First-principles data

| compound | space group | method | bulk modulus [GPa] | measured |
|---|---|---|---|---|
| Sc3Al | P6_3/mmc, No. 194 | DFT (r2SCAN) | 69 | - |
| CaGeF6 | Fm-3m, No. 225 | r2SCAN+rVV10 | 68 | - |
| NiZnGa | P4_2/mmc, No. 131 | r2SCAN+rVV10 | 124 | - |
| L21 ScCu2Al | - | DFT (r2SCAN) | 119 | - |
| Ti2AlB2 | Cmmm, No. 65 | DFT (r2SCAN) | 178 | - |
| alpha-NaVO2 | - | r2SCAN+U | 127 | - |
| Hf6FeGa2 | P-62m, No. 189 | DFT (r2SCAN) | 119 | - |
| Ni16Sn15SiO48 | R3, No. 146 | r2SCAN+U | 184 | - |
| Ni7SnTa16O48 | P-1, No. 2 | r2SCAN+U | 187 | - |
| Th7Os3 | P6_3mc, No. 186 | DFT (r2SCAN) | 81 | - |
| black dioptase (CuSiO3) | R-3, No. 148 | DFT (r2SCAN) | 89 | - |
| CaMoO4 | I4_1/amd, No. 141 | DFT (r2SCAN) | 80 | CaMoO4 (powellite (scheelite type), I41/a): bulk modulus = 81.5 GPa (K' fixed at 4, high-pressure X-ray diffraction) |